Computed values

Task: estimate the r2SCAN+rVV10 with HSE06 band edges result for V2O3(SeO3)2 (P21/c) (remark: only lower bounds).
Answer: n-type doping limit (E_CBM − EF) -0.33 eV

Task: estimate the r2SCAN with HSE06 band edges result for orthorhombic antiperovskite Ca3AsN.
Answer: n-type doping limit (E_CBM − EF) -0.50 eV

Q: What does r2SCAN with HSE06 band edges give for monoclinic Ti3Bi4O12?
A: The n-type doping limit (E_CBM − EF) is 1.12 eV.

Q: What does r2SCAN with HSE06 band edges give for VK3O3S (P21/m) (remark: only lower bounds)?
A: The n-type doping limit (E_CBM − EF) is 0.18 eV.

Q: What does r2SCAN+rVV10 with HSE06 band edges give for HfS2 (R-3m)?
A: The n-type doping limit (E_CBM − EF) is -1.22 eV.

Task: estimate the r2SCAN with HSE06 band edges result for In3YS6 (P21/m).
Answer: n-type doping limit (E_CBM − EF) 0.01 eV

Q: What does r2SCAN+rVV10 with HSE06 band edges give for AuRbSe (Cmcm)?
A: The n-type doping limit (E_CBM − EF) is 0.97 eV.

Q: What does r2SCAN with HSE06 band edges give for podlesnoite (BaCa2C2O6F2) (remark: only lower bounds)?
A: The n-type doping limit (E_CBM − EF) is 1.85 eV.

Q: What does r2SCAN+rVV10 with HSE06 band edges give for V2O5 (Cmcm) (remark: only lower bounds)?
A: The n-type doping limit (E_CBM − EF) is 0.17 eV.

Q: What does r2SCAN+rVV10 with HSE06 band edges give for AgC3N2H6S (P-1)?
A: The n-type doping limit (E_CBM − EF) is 1.94 eV.

Q: What does r2SCAN with HSE06 band edges give for V3Sr5O12F (P63/m) (remark: only lower bounds)?
A: The n-type doping limit (E_CBM − EF) is -0.04 eV.

Q: What does r2SCAN with HSE06 band edges give for V3LaO9 (P21/m) (remark: only lower bounds)?
A: The n-type doping limit (E_CBM − EF) is 0.41 eV.

Q: What does r2SCAN+rVV10 with HSE06 band edges give for ZnC6H2O4N2·2H2O (P-1) (remark: only lower bounds)?
A: The n-type doping limit (E_CBM − EF) is 0.01 eV.

Q: What does r2SCAN+rVV10 with HSE06 band edges give for CsAsSe2 (Pbca)?
A: The n-type doping limit (E_CBM − EF) is 0.34 eV.

Q: What does r2SCAN+rVV10 with HSE06 band edges give for β-HgS (F-43m)?
A: The n-type doping limit (E_CBM − EF) is -1.00 eV.

Q: What does r2SCAN+rVV10 with HSE06 band edges give for AlGaSr2Se5 (Cmc21)?
A: The n-type doping limit (E_CBM − EF) is 0.25 eV.

Q: What does r2SCAN+rVV10 with HSE06 band edges give for tellurite (TeO2)?
A: The n-type doping limit (E_CBM − EF) is 0.41 eV.

Task: estimate the r2SCAN with HSE06 band edges result for PdRb3H5 (P4/mbm) (remark: only lower bounds).
Answer: n-type doping limit (E_CBM − EF) 0.32 eV